DFT results

| crystal | space group | method | remark | volume [Å³/atom] |
|---|---|---|---|---|
| GeSiC2 | P3m1 | PBEsol | doubtful: the cell isn't fully relaxed | 11.5 |